DFT results

formula	system	functional	remark	lower bound on log10 of the ratio of uptake rates, Ru(0001) to InGaZnO4, at 150 °C	lower bound on log10 of the ratio of uptake rates, Ru(0001) to InGaZnO4, at 250 °C	lower bound on log10 of the ratio of uptake rates, Ru(0001) to InGaZnO4, at 350 °C	upper limit of log10(R_Ru(0001)/R_InGaZnO4) for uptake at 150 °C	upper limit of log10(R_Ru(0001)/R_InGaZnO4) for uptake at 250 °C	upper limit of log10(R_Ru(0001)/R_InGaZnO4) for uptake at 350 °C
clean ruthenium (0001) versus OH-terminated amorphous InGaZnO4 (6.9 OH/nm²)	initial uptake of tricarbonyl(trimethylenemethane)ruthenium after the inhibitor (dimethylamino)trimethylsilane (100 Pa; a layer with a one-molecule gap in each cell wherever it stays), partial pressure of the precursor: 10 Pa	transition-state theory on optB88-vdW//r2SCAN+rVV10 (no better than guessing on published processes)	r2SCAN+rVV10 missed its lab check on sticking probabilities; first steps on ideal surfaces, not a film's selectivity; one patch of a glass that a learned potential made; the limits are for a further step that takes 1 s or no time; the slab has a lower form; this approach missed its lab check on selectivity; uptake on InGaZnO4 is rough; uptake on Ru(0001) may be too high	19.8	16.9	14.9	25.2	21.2	18.5